tetragonal TlGa₃N₄ (I4̄2m) by HSE06 -> computed smallest direct gap 1.50 eV, bandgap calculated with spin–orbit coupling (SOC) 1.49 eV, theoretical density 7.73 g/cm3, ΔE vs. competing phases 308 meV/atom
rhombohedral MgTe₆O₁₃ (R3̄) by HSE06 -> computed smallest direct gap 4.37 eV, bandgap calculated with spin–orbit coupling (SOC) 4.20 eV
triclinic ordered K₀.₅Li₀.₅CaMgMnVP₃O₁₂ (P1) by r2SCAN+U -> computed smallest direct gap 2.36 eV
AgMg2AlSe4 (I-42m) by HSE06 -> computed smallest direct gap 2.95 eV, bandgap calculated with spin–orbit coupling (SOC) 2.88 eV
MgTi4(PO4)6 (R-3) by HSE06 -> computed smallest direct gap 4.40 eV, theoretical density 2.99 g/cm3, ΔE vs. competing phases -4 meV/atom
trigonal Al₈CO₄N₄ (P3) by HSE06 -> computed smallest direct gap 4.82 eV
K3MoO5 (P63mc) by r2SCAN+U -> computed smallest direct gap 2.01 eV
α-aluminium fluoride by HSE06 -> computed smallest direct gap 10.53 eV [lab value: band gap = 11.0 eV (approximate value)]
trigonal BiBeO(PO₄) (P3₁) by HSE06 -> computed smallest direct gap 5.39 eV, bandgap calculated with spin–orbit coupling (SOC) 4.39 eV
monoclinic K₅Mo₄SbO₁₆ (C2/c) by r2SCAN -> computed smallest direct gap 3.45 eV
trigonal HgMo₂Te₄ (P3̄m1) by HSE06+D3 -> computed smallest direct gap 1.44 eV, bandgap calculated with spin–orbit coupling (SOC) 0.94 eV, theoretical density 9.10 g/cm3, ΔE vs. competing phases 16 meV/atom
trigonal RbY₂AsTe₂ (P3̄m1) by HSE06 -> computed smallest direct gap 2.04 eV, bandgap calculated with spin–orbit coupling (SOC) 0.59 eV